First-principles data

crystal  symmetry  theory  density [g/cm³]
orthorhombic MnO5SiSr  No. 62  r2SCAN+U  4.81